With HSE06 on r2SCAN geometries, we obtain for a Ga atom (bonded to 4 O; 3.00 Å from the defect) at an O vacancy holding one H (charge +1; as H on metal; the missing O was bonded to 2 Ga and 1 Zn; nearest metals Ga at 1.9 Å, Zn at 2.4 Å, Ga at 2.9 Å, Ga at 3.0 Å and In at 3.5 Å) in amorphous InGaZnO4 (remark: such values missed their lab check; a learned potential made the glass) a ⁷¹Ga quadrupole coupling constant (C_Q) of 13.7 MHz.